Calculations on Hf2ZrV3N6 (P-62m) with PET-OMat-S (machine-learned potential) yield a lowest ω<sub>opt</sub>(Γ) (< 0 if imaginary) of 156.9 1/cm.

Calculations on YPt<sub>2</sub>Ge<sub>2</sub> (yttrium platinum germanide) (P4/nmm) (at 3 GPa) with DFT-r2SCAN (remark: doubtful: it relaxed to a cell whose proportions differ from the given one's by over 8%) yield a lowest ω<sub>opt</sub>(Γ) (< 0 if imaginary) of 49.12 1/cm.

With PET-OMat-S (machine-learned potential), we obtain for CoIn<sub>3</sub>Sb<sub>3</sub> (cobalt indium antimonide) (Fmm2) a lowest ω<sub>opt</sub>(Γ) (< 0 if imaginary) of -53.27 1/cm.

Calculations on TiTaIrRu<sub>5</sub> intermetallic (Pmm2) with DFT-PBEsol yield a lowest ω<sub>opt</sub>(Γ) (< 0 if imaginary) of 107.5 1/cm.

With HSEsol, we obtain for MoAl<sub>5</sub> intermetallic (R32) a lowest ω<sub>opt</sub>(Γ) (< 0 if imaginary) of 175.0 1/cm.

Calculations on C10H12N2O8S2 (P-1) with PET-OMAD-S+D3(BJ) (machine-learned potential) yield a lowest ω<sub>opt</sub>(Γ) (< 0 if imaginary) of 46.24 1/cm.

With DFT-HSE06, we obtain for Ta<sub>5</sub>Au<sub>3</sub> intermetallic (P4/mmm) a lowest ω<sub>opt</sub>(Γ) (< 0 if imaginary) of 40.09 1/cm.

With PET-OMat-S (machine-learned potential), we obtain for BaBe<sub>2</sub>MgB<sub>2</sub>O<sub>6</sub>F<sub>2</sub> (P-3) a lowest ω<sub>opt</sub>(Γ) (< 0 if imaginary) of 96.93 1/cm.

Calculations on Na<sub>2</sub>Mo<sub>2</sub>O<sub>7</sub> (sodium dimolybdate) (P-1) with SevenNet-0 (machine-learned potential) yield a lowest ω<sub>opt</sub>(Γ) (< 0 if imaginary) of 41.02 1/cm.

Calculations on V<sub>3</sub>Hf<sub>3</sub>GeSi<sub>2</sub> (P-62m) with PET-OMat-S (machine-learned potential) yield a lowest ω<sub>opt</sub>(Γ) (< 0 if imaginary) of -117.6 1/cm.

Calculations on TiCoNiZn intermetallic (F-43m) with HSEsol yield a lowest ω<sub>opt</sub>(Γ) (< 0 if imaginary) of 202.7 1/cm.

Calculations on Ta<sub>6</sub>C (tantalum carbide) (P-31m) with HSEsol yield a lowest ω<sub>opt</sub>(Γ) (< 0 if imaginary) of 10.61 1/cm.

Calculations on Ba<sub>2</sub>HgMoO<sub>6</sub> (barium mercury molybdenum oxide) (Fm-3m) with MACE-MPA-0 (machine-learned potential) yield a lowest ω<sub>opt</sub>(Γ) (< 0 if imaginary) of -137.4 1/cm.

With PET-OMat-S (machine-learned potential), we obtain for WCo4Al5 (P4/mmm) a lowest ω<sub>opt</sub>(Γ) (< 0 if imaginary) of 81.32 1/cm.

Calculations on ordered Hg<sub>0.2</sub>Cd<sub>0.8</sub>S<sub>0.6</sub>Se<sub>0.4</sub> (Imm2) with Stillinger-Weber (force field) yield a lowest ω<sub>opt</sub>(Γ) (< 0 if imaginary) of 53.19 1/cm.

With PET-MAD-S 1.6 (machine-learned potential), we obtain for Ag9Li (Pmmm) a lowest ω<sub>opt</sub>(Γ) (< 0 if imaginary) of 32.50 1/cm.

Calculations on UHg<sub>2</sub> intermetallic (P6/mmm) (+2.4% biaxial strain in the (0001) plane) with MACE-MPA-0 (machine-learned potential) yield a lowest ω<sub>opt</sub>(Γ) (< 0 if imaginary) of 45.57 1/cm.

Calculations on Cs<sub>2</sub>CuRhF<sub>6</sub> (cesium copper rhodium fluoride) (Fm-3m) with DFT-PBEsol yield a lowest ω<sub>opt</sub>(Γ) (< 0 if imaginary) of 78.01 1/cm, a strong-absorption onset (α = 10 μm⁻¹) of 0.996 eV, an optical reflectance for 589 nm light of 57.46 % and a n at 589 nm of 0.312.

With rev-vdW-DF2, we obtain for AsCl<sub>3</sub> (arsenic(III) chloride) (R-3) (at 4 GPa) a lowest ω<sub>opt</sub>(Γ) (< 0 if imaginary) of 77.47 1/cm.

With rVV10, we obtain for C<sub>6</sub>H<sub>13</sub>ClN<sub>2</sub> (Cmc2<sub>1</sub>) (at 1 GPa) a lowest ω<sub>opt</sub>(Γ) (< 0 if imaginary) of 56.24 1/cm.

With SevenNet-l3i5 (machine-learned potential), we obtain for SmIn2O4Cl (P4/mmm) a lowest ω<sub>opt</sub>(Γ) (< 0 if imaginary) of -109.2 1/cm.

Calculations on C<sub>7</sub>H<sub>8</sub>O<sub>2</sub>Te (P-1) (at 4 GPa) with rVV10 yield a lowest ω<sub>opt</sub>(Γ) (< 0 if imaginary) of 45.65 1/cm.

With DFT (LDA), we obtain for Hf<sub>5</sub>Fe<sub>4</sub>Ge (hafnium iron germanide) (P4/mmm) a lowest ω<sub>opt</sub>(Γ) (< 0 if imaginary) of 20.49 1/cm.

With PET-OMat-S (machine-learned potential), we obtain for RbCaSbCl6 (P312) a lowest ω<sub>opt</sub>(Γ) (< 0 if imaginary) of 33.54 1/cm.

Calculations on InGaAlAs<sub>3</sub> (indium gallium aluminum arsenide) (P3m1) with DFT-PBEsol yield a lowest ω<sub>opt</sub>(Γ) (< 0 if imaginary) of 42.98 1/cm.

With DFT-r2SCAN, we obtain for Mn<sub>3</sub>Co<sub>3</sub>Ni<sub>2</sub> intermetallic (Immm) (remark: doubtful) a lowest ω<sub>opt</sub>(Γ) (< 0 if imaginary) of 67.66 1/cm.

Calculations on MnNiF<sub>6</sub> (manganese nickel fluoride) (R-3) with DFT-r2SCAN yield a lowest ω<sub>opt</sub>(Γ) (< 0 if imaginary) of 142.7 1/cm.

Calculations on LiTcO<sub>4</sub> (lithium pertechnetate) (Cmcm) with DFT-PBEsol yield a lowest ω<sub>opt</sub>(Γ) (< 0 if imaginary) of 80.43 1/cm, a mean high-frequency relative permittivity of 3.217, a strong-absorption onset (α = 10 μm⁻¹) of 3.455 eV, an optical reflectance for 589 nm light of 17.03 %, a n at 589 nm of 2.405 and an imaginary part of the refractive index at 589 nm of 0.000.

Calculations on RbFeF6 (R-3m) with DFT-PBEsol yield a lowest ω<sub>opt</sub>(Γ) (< 0 if imaginary) of 23.22 1/cm.

Calculations on SrMg<sub>2</sub>AgSi (strontium magnesium silver silicide) (I4mm) with SevenNet-0 (machine-learned potential) yield a lowest ω<sub>opt</sub>(Γ) (< 0 if imaginary) of 76.59 1/cm.

With PET-OMat-S (machine-learned potential), we obtain for MoCr<sub>2</sub>InB<sub>4</sub> (molybdenum chromium indium boride) (Pmmm) a lowest ω<sub>opt</sub>(Γ) (< 0 if imaginary) of 75.14 1/cm.

With GFN1-xTB (tight binding), we obtain for Ag<sub>5</sub>FBr<sub>4</sub> (I4/mmm) a lowest ω<sub>opt</sub>(Γ) (< 0 if imaginary) of -47.57 1/cm.